Task: estimate the harmonic transition-state theory on r2SCAN+rVV10//rev-vdW-DF2 result for CHOH* dissociation into CH* and OH* on Rh(100) (remark: the same calculation in rev-vdW-DF2 missed its lab check on barriers).
Answer: log10 of the forward rate constant in s⁻¹ at 200 °C 9.3, log10 of the forward rate constant in s⁻¹ at 300 °C 9.8, log10 of the forward rate constant in s⁻¹ at 400 °C 10.2 and log10 of the reverse rate constant in s⁻¹ at 300 °C, per site at unit coverages -0.3

Task: estimate the harmonic transition-state theory on r2SCAN+rVV10//rev-vdW-DF2 result for the reaction Ir(EtCp)(CO)2* → Ir(cyclo[C(CHCH3)CHCHCHCH])(CO)2* + H* on Ir(111) precovered with 5.6 NH per nm² (1.61 nm² surface supercell) (remark: the same calculation in rev-vdW-DF2 missed its lab check on clean surfaces' barriers; the layer rearranges into a higher form than its reference, and a lower one may exist; an adsorbate's ring lies on the surface, and has nearly left its metal; the layer has a lower arrangement that the search missed; the search may have missed a lower arrangement of the layer; may be too fast, as any rise to the separated fragments isn't counted).
Answer: log10 of the forward rate constant in s⁻¹ at 200 °C 6.7, log10 of the forward rate constant in s⁻¹ at 300 °C 7.8 and log10 of the forward rate constant in s⁻¹ at 400 °C 8.6

Q: What does harmonic transition-state theory on optB88-vdW//rev-vdW-DF2 give for the reaction Ru(CH2CHCHCH2)(PhEt)* + O* → Ru(CH2CHCHCH)(PhEt)* + OH* on Ru(0001) precovered with 7.5 O per nm² (1.59 nm² cell, PhEt: ethylbenzene) (remark: the same calculation in rev-vdW-DF2 missed its lab check on clean surfaces' barriers; an adsorbate's ring lies on the surface, and has nearly left its metal; an adsorbed state may be short-lived; the barrier may be far too high, as the path may not begin at the reactant's lowest pose; may be too fast, as any rise to the separated fragments isn't counted)?
A: The log10(k$_f$/s⁻¹) at 200 °C, per site at unit coverages is -5.1, the log10(k$_f$/s⁻¹) at 300 °C, per site at unit coverages is -1.9 and the log10(k$_f$/s⁻¹) at 400 °C, per site at unit coverages is 0.4.

Q: What does harmonic transition-state theory on rev-vdW-DF2 give for the surface step N$_2$H$_4$* + Cl* → NH$_2$NH* + HCl* on an Mo(110) slab carrying 5.3 preadsorbed Cl atoms per nm² (1.12 nm² surface supercell) (remark: this method missed its lab check on clean surfaces' barriers; the layer rearranges into a higher form than its reference, and a lower one may exist)?
A: The log10(k$_f$/s⁻¹) at 200 °C, per site at unit coverages is 0.0, the log10(k$_f$/s⁻¹) at 300 °C, per site at unit coverages is 2.5 and the log10(k$_f$/s⁻¹) at 400 °C, per site at unit coverages is 4.2.